Calculated properties

With r²SCAN, we obtain for the Ba2CuN2 (100) surface (I4/mmm) (6.0-Å-thick slab) a work function of 2.68 eV. Calculations on the HfZr4Ag (110) surface (P4/mmm) (6.6-Å-thick slab) with PBEsol yield a work function of 3.87 eV. Calculations on a (100) film of Ba2As (about 10 Å thick, with La for the outermost Ba) with HISS+SOC (remark: doubtful: this k-mesh is coarse for a metal) yield a work function of 2.10 eV. With HSE06, we obtain for the Pd2AuCuSn4 (10-10) surface (P-3m1) (10.7-Å-thick slab) a work function of 4.28 eV.